Computed values

| compound | space group | system | observed | functional | remark | ΔEf [eV/atom] |
|---|---|---|---|---|---|---|
| orthorhombic SSeZn2 | Pmc21, #26 | - | - | PET-OMat-S+D3(BJ) (machine-learned potential) | - | -0.8 |
| monoclinic CaCdO6Si2 | C2/c, #15 | - | - | PBEsol+D3(BJ) | doubtful: it includes the strain energy of another functional's geometry | -2.6 |
| monoclinic CdO6Si2Sn | C2/c, #15 | - | - | SCAN | doubtful: it includes the strain energy of another functional's geometry | -2.3 |
| tetragonal HfNbO6Sr2 | P4/mmm, #123 | - | - | r2SCAN | - | -3.3 |
| AsSbSeTe2 | - | 2D slab | - | LAK | - | 0.0 |
| C15 HfW2 | Fd-3m, #227 | - | - | LDA | doubtful: it includes the strain energy of another functional's geometry | -0.1 |
| hexagonal HfN2W | P-6, #174 | - | - | PET-MAD-S 1.6 (machine-learned potential) | - | -1.1 |
| orthorhombic NbO6Pb2Sc | Pmm2, #25 | - | - | PBE | - | -2.3 |
| rhombohedral MoN4Ti2Zr | R3m, #160 | - | - | PET-MAD-S 1.6 (machine-learned potential) | - | -1.5 |
| monoclinic Cd3MgO7Zn3 | Cm, #8 | - | - | PBE | - | -1.4 |
| Sn2GePb | Pmm2 | - | - | LDA | doubtful: it includes the strain energy of another functional's geometry | 0.1 |
| orthorhombic Ge2HfO8Zr | C222, #21 | - | - | r2SCAN | doubtful: it includes the strain energy of another functional's geometry | -2.6 |
| cubic CuMoTi | F-43m, #216 | - | - | PBEsol | - | 1.1 |
| W6CdSnSe6 | P-6 | - | - | PET-OMat-S (machine-learned potential) | - | -0.1 |
| Zn2TiSnO6 | R3 | - | - | PBE | doubtful: it includes the strain energy of another functional's geometry | -1.9 |
| orthorhombic AlB7Sb8 | Pmm2, #25 | - | - | r²SCAN+D4 | doubtful: it includes the strain energy of another functional's geometry | 0.9 |
| rhombohedral Ca2O2SSe | R3m, #160 | - | - | r2SCAN | doubtful: it includes the strain energy of another functional's geometry | -1.9 |
| TaN | P-62m | - | TaN (phase not stated): formation enthalpy -252.3 kJ/mol (298 K) | PBE | doubtful: it includes the strain energy of another functional's geometry | -1.2 |
| monoclinic GePd8Si7 | Pm, #6 | - | - | PBEsol | doubtful: it includes the strain energy of another functional's geometry | -0.6 |
| hexagonal Ru2Si | P-62m, #189 | - | - | MACE-MPA-0 (machine-learned potential) | - | -0.3 |
| monoclinic LiPSe2 | Cc, #9 | - | - | PBEsol | - | -0.6 |
| monoclinic As2Ga3P | Cm, #8 | - | - | revPBE | - | -0.4 |
| Pb2ZrHfO6 | I4mm | - | - | PBE | doubtful: it includes the strain energy of another functional's geometry | -2.5 |
| tetragonal Ca2CoO7Si2 | P-421m, #113 | - | - | PBE+U | - | -3.1 |